Simulation summary

| formula | symmetry | method | calculated bandgap [eV] |
|---|---|---|---|
| Br2OOs | Immm | TM | 0.00 |